Ba2PI (11-20) surface (space group R-3m), 9.4 Å film by r2SCAN => surface formation energy 0.6 J/m^2
BaCd (110) surface (space group Pm-3m), 14.7 Å film by LDA (remark: doubtful: it includes the strain energy of another functional's geometry) => surface formation energy 0.5 J/m^2
TlSe-type InGaSe2 (100) surface, 8.1 Å film by HISS (remark: doubtful: it includes the strain energy of another functional's geometry) => surface formation energy 0.1 J/m^2
Np2Ni2In (100) surface (space group P4/mbm), 7.0 Å film by LDA+SOC (remark: not the ground state; doubtful: it includes the strain energy of another functional's geometry) => surface formation energy 1.8 J/m^2
NbPt2 (110) surface (space group I4/mmm), 7.2 Å film by vdW-DF-cx (remark: doubtful: it includes the strain energy of another functional's geometry) => surface formation energy 2.2 J/m^2
RbSnInCl6 (11-20) surface (space group P312), 14.1 Å film by MS1 (remark: doubtful: it includes the strain energy of another functional's geometry) => surface formation energy 0.1 J/m^2
Y2CoZn (space group P4/mmm), (110) surface, 4.8 Å film by HSEsol (remark: doubtful: it includes the strain energy of another functional's geometry) => surface formation energy 1.4 J/m^2
In3Cu2Co2Sb3 (11-20) surface (space group P3m1), 4.1 Å film by HSE06 (remark: doubtful: it includes the strain energy of another functional's geometry) => surface formation energy 0.8 J/m^2
RhNiZn2 (110) surface (space group Fm-3m), 4.1 Å film by HSE06 (remark: doubtful: it includes the strain energy of another functional's geometry) => surface formation energy 1.6 J/m^2
HfTi7N4 (010) surface (space group Imm2), 10.4 Å film by vdW-DF-C09 (remark: doubtful: it includes the strain energy of another functional's geometry) => surface formation energy 2.9 J/m^2
AgCu6 (space group Immm), (110) surface, 6.3 Å film by LDA (remark: doubtful: it includes the strain energy of another functional's geometry) => surface formation energy 1.6 J/m^2
Au6CuAl2 (space group Fmmm), (001) surface, 18.6 Å film by EAM (force field) => surface formation energy 1.0 J/m^2
AuZn (001) surface (space group P2_13), 5.0 Å film by vdW-DF3-opt1 (remark: doubtful: it includes the strain energy of another functional's geometry) => surface formation energy 0.9 J/m^2
Y2SiSe (11-20) surface (space group R-3m), 12.1 Å film by LDA (remark: doubtful: it includes the strain energy of another functional's geometry) => surface formation energy 1.5 J/m^2
Heusler ScCu2Ga (space group Fm-3m), (110) surface, 8.6 Å film by PET-OMAD-S (machine-learned potential) => surface formation energy 1.4 J/m^2
Cd5ZnTe6 (space group P31m), (10-10) surface, 13.6 Å film by MACE-MPA-0 (machine-learned potential) => surface formation energy 0.1 J/m^2
BaS3 (space group Aea2), (100) surface, 13.7 Å film by r2SCAN+SOC => surface formation energy 0.3 J/m^2
FrTl2Cl3 (100) surface (space group I4/mmm), 7.0 Å film by r2SCAN+SOC (remark: doubtful: it includes the strain energy of another functional's geometry) => surface formation energy 0.2 J/m^2
GaAl4As5 (100) surface (space group I-4m2), 8.0 Å film by r2SCAN => surface formation energy 0.8 J/m^2
AlB2-type CrB2 (10-11) surface, 9.6 Å film by HSE06 (remark: doubtful: it includes the strain energy of another functional's geometry) => surface formation energy 3.4 J/m^2
Sc2ZrN3 (001) surface (space group Immm), 9.5 Å film by HSE06 (remark: doubtful: it includes the strain energy of another functional's geometry) => surface formation energy 2.8 J/m^2
LaAgF4 (101) surface (space group P4/mmm), 9.9 Å film by SG4 (remark: doubtful: it includes the strain energy of another functional's geometry) => surface formation energy 0.3 J/m^2
Y3Se2 (space group R-3c), (10-11) surface, 14.2 Å film by PET-OMAD-S (machine-learned potential) => surface formation energy 0.9 J/m^2
Ga3PAs2 (110) surface (space group C222_1), 10.6 Å film by r2SCAN => surface formation energy 1.2 J/m^2
NiAgAl2 (110) surface (space group P4/mmm), 8.2 Å film by TM (remark: doubtful: it includes the strain energy of another functional's geometry) => surface formation energy 1.6 J/m^2
YCoSn (100) surface (space group Pnma), 14.4 Å film by LDA (remark: doubtful: it includes the strain energy of another functional's geometry) => surface formation energy 1.6 J/m^2
Nb5VW4 (101) surface (space group P4/mmm), 6.3 Å film by HISS (remark: doubtful: it includes the strain energy of another functional's geometry) => surface formation energy 3.5 J/m^2
Sc2Co2Zn (100) surface (space group Immm), 11.8 Å film by r2SCAN => surface formation energy 1.8 J/m^2
MnAlSi (110) surface (space group I4mm), 4.2 Å film by rVV10 => surface formation energy 1.7 J/m^2
TiVO4 (110) surface (space group I4_1md), 11.4 Å film by LDA (remark: doubtful: it includes the strain energy of another functional's geometry) => surface formation energy 1.1 J/m^2
CuCoS2 (11-20) surface (space group R-3m), 14.9 Å film by r2SCAN+rVV10 => surface formation energy 1.0 J/m^2
Ti6TaIn5 (010) surface (space group Cmmm), 6.6 Å film by HSE06 (remark: doubtful: it includes the strain energy of another functional's geometry) => surface formation energy 1.4 J/m^2